Calculated properties

| compound | space group | method | ρ_0λ along c [10⁻¹⁶ Ω m²] |
|---|---|---|---|
| NbSi2C3 | P3m1, no. 156 | r²SCAN | 18.19 |